K2VF6 (I4/mmm), bands: r2scan by r2SCAN => W (frontier d-orbital bandwidth) 0.23 eV, largest hopping integral in the frontier d bands 0.019 eV, energy spread of the frontier d-orbital levels 0.08 eV
kosmochlor (NaCrSi$_{2}$O$_{6}$) by PBEsol => W (frontier d-orbital bandwidth) 0.53 eV, largest hopping integral in the frontier d bands 0.120 eV, energy spread of the frontier d-orbital levels 0.05 eV
ZnMnF6 (R-3), bands: r2scan by r2SCAN => W (frontier d-orbital bandwidth) 0.33 eV, largest hopping integral in the frontier d bands 0.029 eV, energy spread of the frontier d-orbital levels 0.02 eV
molybdenum trifluoride (R$\bar{3}$c), bands: r2scan by r2SCAN => W (frontier d-orbital bandwidth) 1.38 eV, largest hopping integral in the frontier d bands 0.199 eV, energy spread of the frontier d-orbital levels 0.08 eV